Calculated properties

B2 MgAg by DFT-PBE → density of states within about 0.4 eV of the Fermi level 0.286 states/eV per atom
MgSc₇ (space group P6̄m2), neutral scandium vacancy (site 2 of 3), 24 atoms per supercell by DFT (LDA) → density of states within about 0.4 eV of the Fermi level 1.631 states/eV per atom
Sr2HfZrO6 (space group I4/m) by DFT-PBEsol → volume 14 Å³/atom
MoP (space group P3m1), neutral molybdenum interstitial, P-rich limit, 36-atom supercell by PET-MAD-S 1.6 (machine-learned potential) → defect formation energy 8.9 eV
InB₃N₂P₂ (space group P2₁/m) by r2SCAN+D3(BJ) → energy of formation -0.1 eV/atom
TiTaNbAl9 (space group Fmm2), Ga substituting for Al (next to 8 Al, 1 Nb, 1 Ta and 2 Ti), 1 in 27 by DFT-PBE → substitution energy 0.0 eV
NaLiSrGeS₄ (space group I4̄) by DFT-PBEsol (remark: doubtful: the cell and its end members may not have kept one structure) → energy of mixing from Li2SrGeS4 and Na2SrGeS4 in the I-42m structure -5.557 meV/atom
WGeSi, (100) film, about 8 Å thick, with Pd for the outermost Ge by DFT-PBEsol → mean distance to the nearest neighbour 2.579 Å, height between the outermost atoms 6.687 Å, distance from a replaced site to the nearest atom of the rest of the film 2.623 Å